formula & space group & case & functional & remark & result \\
\hline
Sc$_2$Co$_3$Al & R-3m, #166 & Si on the Al site ($\mathrm{Si_{Al}}$), 1 in 4 & PBEsol & - & density of states within about 0.4 eV of the Fermi level 1.188 states/eV per atom \\
Zn4Hg4SeSTe6 & Cm & - & LDA & doubtful: it includes the strain energy of another functional's geometry & formation energy -0.23 eV/atom \\